one adsorbed O atom on an V(110) substrate | DFT (PBEsol) | adatom–V bond length (shortest) at the most stable site: 1.87 Å | Δz from the clean surface's topmost atom, at the most stable binding site: 1.12 Å | Bader charge q in the most favorable site: -1.15 e | adatom local spin magnetic moment, magnitude, by Hirshfeld analysis at the energetically most favourable site: 0.00 μB